DFT results

- Sr2HfTiO6 (I4/m, no. 87), +3.6% biaxial strain in the (001) plane, other dimensions held: PBEsol average nearest-neighbor distance 2.143 angstrom, min. Ti–1NN distance 1.954 angstrom, longest Ti–neighbour distance in the first coordination sphere 2.024 angstrom
- SbVN2Cl2, two-dimensional crystal, +0.8% biaxial strain in its plane: PBE electron work function 5.68 eV
- magnesium dibromide (MgBr2) (P-3m1, no. 164): rev-vdW-DF2 mass density 3.832 g cm⁻³, average nearest-neighbor distance 2.680 angstrom, a-axis lattice constant 3.838 angstrom, unit-cell edge length c 6.254 angstrom, mean Mg-site bond distance (CN = 6) 2.680 angstrom [observed: density 3.72 g/cm³ (given as specific gravity), a = 3.81, c = 6.26 Å (CdI2 type)]
- In3Ga3As5Sb (Cm), +1.5% uniaxial strain along [010]: PBE a-axis lattice constant 14.11 angstrom, lattice parameter b 4.331 angstrom, unit-cell edge length c 12.04 angstrom, mass density 5.226 g cm⁻³, average nearest-neighbor distance 2.577 angstrom, min. Sb–1NN distance 2.670 angstrom